Computed values

At the optB88-vdW level, Nb3Rh in Pm-3n shows a density of states within about 0.4 eV of the Fermi level of 0.971 states/eV per atom.
At the r2SCAN+SOC level, C4NZr5 in Immm, orthorhombic shows a density of states within about 0.4 eV of the Fermi level of 0.157 states/eV per atom.